{"compound": "HfSn3O8", "space_group": "Cmmm", "system": "-0.75% biaxial strain parallel to (100)", "method": "MACE-MPA-0+D3(BJ) (machine-learned potential)", "atomic volume [Å³ per atom]": 12}
{"compound": "HfTaCr2C4", "space_group": "R-3m", "method": "DFT-PBEsol", "atomic volume [Å³ per atom]": 10}
{"compound": "Au5AsS4", "space_group": "P-1", "method": "DFT-PBEsol", "atomic volume [Å³ per atom]": 19}
{"compound": "D03 Mn3Ga", "system": "+3% biaxial strain parallel to (111)", "method": "MACE-MPA-0 (machine-learned potential)", "atomic volume [Å³ per atom]": 13}